First-principles data

r²SCAN+rVV10 run on Tl₃SbS₃ (R3m) finished: energy release (−ΔE) on reactive uptake of O₂ = 4.27 eV per molecule, gravimetric O₂ uptake in the first step = 7.7 %
DFT (r2SCAN) run on TcAsP3 (P-1) finished: energy release (−ΔE) on reactive uptake of O₂ = 5.64 eV per molecule
r²SCAN+rVV10 run on Cs₂MoSe₄ (Pnma) finished: energy release (−ΔE) on reactive uptake of O₂ = 4.65 eV per molecule, gravimetric O₂ uptake in the first step = 4.0 %
r²SCAN+rVV10 run on Cs₃NbS₄ (Pnma) finished: energy release (−ΔE) on reactive uptake of O₂ = 4.84 eV per molecule, gravimetric O₂ uptake in the first step = 12.9 %
r²SCAN+rVV10 run on Sr3In2As4 (Pnnm) finished: energy release (−ΔE) on reactive uptake of O₂ = 6.88 eV per molecule, gravimetric O₂ uptake in the first step = 4.7 %
DFT (r2SCAN) run on Pb₂P₂Se₆ (lead hexaselenohypodiphosphate) (P2₁/c) finished: energy release (−ΔE) on reactive uptake of O₂ = 5.63 eV per molecule, gravimetric O₂ uptake in the first step = 10.1 %
r²SCAN+rVV10 run on CsSbTe3 (P21/c) (remark: the crystal is unstable) finished: energy release (−ΔE) on reactive uptake of O₂ = 5.04 eV per molecule
DFT (r2SCAN) run on AgZn₂InS₄ (Pc), species: O2, start: crystal finished: energy release (−ΔE) on reactive uptake of O₂ = 3.86 eV per molecule, gravimetric O₂ uptake in the first step = 19.9 %
r²SCAN+rVV10 run on HgTeS₃ (Pnma) (remark: the crystal is unstable) finished: energy release (−ΔE) on reactive uptake of O₂ = 3.85 eV per molecule
r²SCAN+rVV10 run on KHgAs (P6₃/mmc) finished: energy release (−ΔE) on reactive uptake of O₂ = 5.78 eV per molecule, gravimetric O₂ uptake in the first step = 3.8 %
DFT (r2SCAN) run on half-Heusler GdNiBi finished: energy release (−ΔE) on reactive uptake of O₂ = 9.96 eV per molecule, gravimetric O₂ uptake in the first step = 3.8 %
r²SCAN+rVV10 run on TlCuTe4 (P212121) (remark: the crystal is unstable) finished: energy release (−ΔE) on reactive uptake of O₂ = 3.68 eV per molecule
r²SCAN+rVV10 run on PtAuSe3 (C2/m) (remark: the crystal is unstable) finished: energy release (−ΔE) on reactive uptake of O₂ = 2.24 eV per molecule
r²SCAN+rVV10 run on IrAsTe (P2₁3) finished: energy release (−ΔE) on reactive uptake of O₂ = 2.96 eV per molecule, gravimetric O₂ uptake in the first step = 10.1 %
DFT (r2SCAN) run on Cu2AsP3 (P-1) finished: energy release (−ΔE) on reactive uptake of O₂ = 5.79 eV per molecule
DFT (r2SCAN) run on ZrNbSi (P4/nmm), species: O2 finished: energy release (−ΔE) on reactive uptake of O₂ = 10.63 eV per molecule, gravimetric O₂ uptake in the first step = 9.6 %
DFT (r2SCAN) run on I-copper tungsten sulfide (remark: the crystal is unstable) finished: energy release (−ΔE) on reactive uptake of O₂ = 4.39 eV per molecule
DFT (r2SCAN) run on wurtzite-stannite Cu₂HgGeS₄ (Pmn2₁) finished: energy release (−ΔE) on reactive uptake of O₂ = 4.73 eV per molecule, gravimetric O₂ uptake in the first step = 1.2 %
r²SCAN+rVV10 run on Tl₄GeS₄ (Cc) finished: energy release (−ΔE) on reactive uptake of O₂ = 4.19 eV per molecule, gravimetric O₂ uptake in the first step = 15.7 %
DFT (r2SCAN) run on LiInS₂ (lithium thioindate) (R3̄m) (remark: the crystal is unstable) finished: energy release (−ΔE) on reactive uptake of O₂ = 4.76 eV per molecule
r²SCAN+rVV10 run on Cs₂AgVS₄ (Fddd) finished: energy release (−ΔE) on reactive uptake of O₂ = 4.60 eV per molecule, gravimetric O₂ uptake in the first step = 16.6 %
r²SCAN+rVV10 run on PtPS (C2/c) finished: energy release (−ΔE) on reactive uptake of O₂ = 5.41 eV per molecule, gravimetric O₂ uptake in the first step = 15.5 %
r²SCAN+D4 run on ZrP₂S₆ (P4₂/m) finished: energy release (−ΔE) on reactive uptake of O₂ = 6.63 eV per molecule, gravimetric O₂ uptake in the first step = 4.0 %
r²SCAN+rVV10 run on Li₃Cu₂Ga₅Se₁₀ (C222) (remark: the crystal is unstable) finished: energy release (−ΔE) on reactive uptake of O₂ = 4.97 eV per molecule
DFT (r2SCAN) run on Nd₂SnS₅ (Pbam) finished: energy release (−ΔE) on reactive uptake of O₂ = 5.06 eV per molecule, gravimetric O₂ uptake in the first step = 1.6 %
r²SCAN+rVV10 run on CoAsTe (P2₁3) (remark: the crystal is unstable) finished: energy release (−ΔE) on reactive uptake of O₂ = 5.09 eV per molecule
DFT (r2SCAN) run on ErPd₂Si (Pnma) finished: energy release (−ΔE) on reactive uptake of O₂ = 10.80 eV per molecule, gravimetric O₂ uptake in the first step = 1.0 %
r²SCAN+rVV10 run on CsCuHg2Se3 (Ama2) (remark: the crystal is unstable) finished: energy release (−ΔE) on reactive uptake of O₂ = 4.18 eV per molecule
DFT (r2SCAN) run on Pa₂VN₃ (Immm), species: O2 finished: energy release (−ΔE) on reactive uptake of O₂ = 10.98 eV per molecule, gravimetric O₂ uptake in the first step = 2.9 %
r²SCAN+rVV10 run on HgCdSe2 (P3221) (remark: the crystal is unstable) finished: energy release (−ΔE) on reactive uptake of O₂ = 3.01 eV per molecule
r²SCAN+rVV10 run on CsCd2Se3 (P41212) (remark: the crystal is unstable) finished: energy release (−ΔE) on reactive uptake of O₂ = 3.48 eV per molecule
DFT (r2SCAN) run on CsCuSe (Cmcm) (remark: the crystal is unstable) finished: energy release (−ΔE) on reactive uptake of O₂ = 3.80 eV per molecule